First-principles data

formula; symmetry; system; theory; remark; result
BiSc2S; R-3m, No. 166; -; the bands' velocities (r²SCAN, with PBEsol's spin-orbit correction); -; r²SCAN intraband plasma frequency with spin-orbit coupling correction, if any 3.36 eV
AlTcGe; P4/nmm, No. 129; -; r2SCAN; -; volume 14.2 Å^3/atom
Cd4SeS3; I-42m; -; r²SCAN+rVV10; -; formation energy -0.77 eV atom⁻¹
V6Zn4Ca5O24; I4122, No. 98; -; r²SCAN+U; -; magnetization M 0.00 μB per atom
LiCa2NiN2; P42/mnm; -; r2SCAN; -; "modulus of rigidity 44 GPa; Young's modulus E 113 GPa"
ZnB4N4; P-3m1; -; r²SCAN+rVV10; -; reflectivity difference ΔR between polarisations at λ = 1550 nm 75 points
copper aluminium disulphide; P-4m2, No. 115; temperature: 300; Boltzmann equation in PET-MAD, on a structure that the potential relaxed and DFT didn't; -; "average phonon thermal conductivity at 300 K from Boltzmann transport with an ML potential 8.92 W m⁻¹ K⁻¹; maximum directional lattice thermal conductivity κ_lat at T = 300 K (BTE with MLIP force constants) 10.29 W m⁻¹ K⁻¹; lowest directional lattice thermal conductivity at 300 K from the Boltzmann transport equation with a machine-learning interatomic potential 6.18 W m⁻¹ K⁻¹; lattice thermal conductivity anisotropy ratio κ_max/κ_min at 300 K (BTE, machine-learned potential) 1.66; isotropic average of κl at 300 K in the absence of isotopic disorder (MLFF-based Boltzmann transport calculation) 8.98 W m⁻¹ K⁻¹; phonon ⟨Γ/ω⟩ at 300 K (MLIP, BTE) 3.09 %"
bcc elemental tantalum; -; -; Eliashberg theory (on r²SCAN's linear response, with PBEsol's spin-orbit correction); -; "clean-limit coherence length 46 nm; electron–phonon coupling constant times mean square phonon energy (r2SCAN, including any spin–orbit correction) 187 meV²; logarithmic moment ω_log of the Eliashberg spectral function at the r2SCAN level, after any spin-orbit correction 12.1 meV"
ScSbSe2S; I4/m, No. 87; carriers: electrons; HSE06; -; "smallest principal electron effective mass (HSE06) 0.25 mₑ; maximum eigenvalue of the electron effective mass tensor at the HSE06 level 8.49 mₑ; assured electron DOS mass mde calculated with the HSE06 hybrid functional 1.50 mₑ; HSE06 conduction-band complexity factor 3.1; assured Nv*K* for electrons (HSE06) 3.1; smallest HSE06-calculated vertical energy difference between the electron band and the next band near the CB edge 0.04 eV"
IrGaTeO6; P42nm, No. 102; temperature: 300; Boltzmann equation in the hybrid HSE06; -; "orientationally averaged κph at T = 300 K from the BTE with HSE06 force constants 29.93 W m⁻¹ K⁻¹; κL along the lowest-κ direction at 300 K (HSE06, BTE) 27.44 W m⁻¹ K⁻¹; ratio of largest to smallest principal lattice thermal conductivity at 300 K from the phonon Boltzmann equation at the HSE06 level 1.27; mean frequency-normalised phonon linewidth at 300 K from HSE06 Boltzmann transport 0.69 %; relative weight of the Wigner coherence term in κ_lat at 300 K (BTE with the HSE06 hybrid functional) 1.01 %"
SnTiBiTlO6; R3m, No. 160; -; r2SCAN; -; "ρ 8.20 g/cm3; E_hull (compound itself excluded from the hull) 96 meV/atom; cohesive energy 4.86 eV atom⁻¹"
V3Sr4C3Cl4F4; Cmcm, No. 63; -; r2SCAN; -; volume 16.6 Å^3/atom
LaGeAsO6; P-6c2, No. 188; -; r2SCAN; -; "ρ 5.75 g/cm3; cohesive energy 5.39 eV atom⁻¹"
YNa4Sb3Se8; R-3m, No. 166; -; r2SCAN; -; B0 40 GPa
Ni2HfCaSb2; I-42d, No. 122; -; r2SCAN; -; formation energy -0.77 eV atom⁻¹
MgKSbTe; P4/nmm, No. 129; -; r²SCAN, from the optical spectrum; -; ωp,intra 4.88 eV
(110)-oriented RhNbGe surface; F-43m, No. 216; -; r2SCAN; -; workfunction 4.22 eV
VNbO4; I41md, No. 109; -; r²SCAN+U; -; "calculated Kane energy EP of the lowest direct interband transition 0.00 eV; calculated energy of the absorption threshold above the fundamental gap 0.07 eV; optical anisotropy Δn (589 nm) 0.431; refractive index n (λ = 589 nm) 2.73"
Mg6As3P; Ia-3, No. 206; -; r²SCAN+rVV10; -; "modulus of rigidity 31 GPa; Young's modulus E 80 GPa"
(11-1)-oriented Sn2TlBr5 surface; P21/c, No. 14; -; r²SCAN+rVV10; perhaps lowered by a distortion; surface formation energy 0.21 J m-2
CaPb5; P4/mmm; (113) surface; r2SCAN; -; surface formation energy 0.39 J m-2
PbCa3Se4; I4/mmm, No. 139; -; r²SCAN+rVV10; -; calculated energy gap 1.56 eV
Zn3BeS4; P-43m; temperature: 300; r2SCAN; -; "lattice contribution to the thermal conductivity at 300 K, maximized over direction (Boltzmann equation, r2SCAN functional) 18.03 W m⁻¹ K⁻¹; κL (avg., isotopically pure, 300 K, r2SCAN-BTE) 19.40 W m⁻¹ K⁻¹; four-phonon scattering rate of heat-carrying phonons normalized to their total rate at 300 K (Boltzmann equation, r2SCAN functional) 8.9 %; r2SCAN BTE mean free path Λ50 at 50% thermal conductivity accumulation at 300 K 160.6 nm; BTE-calculated LTC along the a axis at 300 K using r2SCAN 18.03 W m⁻¹ K⁻¹; lattice thermal conductivity along the b axis at 300 K (BTE, r2SCAN) 18.03 W m⁻¹ K⁻¹"
Sn2Cu2SrTe4; Cm, No. 8; -; r²SCAN+rVV10; without LO-TO splitting; maximum zone-center phonon frequency (no LO-TO splitting) 181 cm⁻¹